At the DFT (PBE) level, CuGaW2O8 (#3) (biaxial ε_∥ = -1.5%, (100) plane) shows a calculated energy gap of 0.60 eV.
According to PET-OMAD-S (machine-learned potential), Cu6InSn (#123) (biaxial ε_∥ = +1%, (001) plane) has an elastic strain energy of 0.817 meV/atom and an average in-plane stress (tensile positive) of 0.910 GPa.
At the r2SCAN meta-GGA level, ordered AlSb0.5As0.5 (#115) shows a C13 of 46.91 GPa, a C33 of 99.59 GPa, a C44 of 47.97 GPa, a ν (Hill average) of 0.255, an empirically estimated Vickers hardness of 5.717 GPa and a polycrystalline longitudinal sound velocity of 5.367 km s⁻¹.
At the DFT (PBE) level, ZrTeSe5 (#38) shows a DOS within ~0.2 eV of E_F of 0.478 states/eV per atom.